When an O vacancy with added 2 F near the interface of amorphous La2O3 on amorphous SiO2 (0.5 Å into the amorphous La2O3 from interface 1) is calculated with r²SCAN (remark: one site in one model; a metastable level in HSE06; the same calculation in HSE06 missed its lab check), the (-1/-2) charge transition level above the VBM of amorphous La2O3 is 1.85 eV.